Compound; Symmetry; Method; Remark; Result
K2CdPb; Cmcm; r2SCAN+SOC; The undoped crystal's own electrons and holes change the coefficient by 10 μV/K or more up to 10¹⁸ per cm³ at 300 K, up to 10²⁰ at 600 K and up to 10²⁰ at 900 K, and the second set's often at heavier doping and lower temperature too. Those values, of which some even have their sign reversed, hang on the gap, and on giving electrons and holes the same relaxation time. r2SCAN usually makes a gap too narrow. HSE06 gives these bands a gap of 0.36 eV; "a-axis Seebeck coefficient αa (undoped, T = 300 K) 60 μV K⁻¹; a-axis Seebeck coefficient αa (undoped, T = 600 K) 58 μV K⁻¹; a-axis Seebeck coefficient αa (undoped, T = 900 K) 79 μV K⁻¹; intrinsic b-axis thermopower at 300 K 295 μV K⁻¹; intrinsic b-axis thermopower at 600 K 188 μV K⁻¹; intrinsic b-axis thermopower at 900 K 182 μV K⁻¹"
GeAsP; P21, No. 4; r2SCAN+SOC; The undoped crystal's own electrons and holes change the coefficient by 10 μV/K or more up to 10¹⁸ per cm³ at 900 K, and the second set's often at heavier doping and lower temperature too. Those values hang on the gap, and on giving electrons and holes the same relaxation time. r2SCAN usually makes a gap too narrow. HSE06 gives these bands a gap of 1.42 eV; "thermoelectric power of the undoped crystal along its lowest-resistivity direction at 600 K -59 μV K⁻¹; thermoelectric power of the undoped crystal along its lowest-resistivity direction at 900 K -35 μV K⁻¹; zero-doping Seebeck coefficient at 600 K in the second most conductive principal direction -331 μV K⁻¹; zero-doping Seebeck coefficient at 900 K in the second most conductive principal direction -252 μV K⁻¹; zero-doping Seebeck coefficient at 600 K in the third most conductive principal direction -448 μV K⁻¹; zero-doping Seebeck coefficient at 900 K in the third most conductive principal direction -308 μV K⁻¹"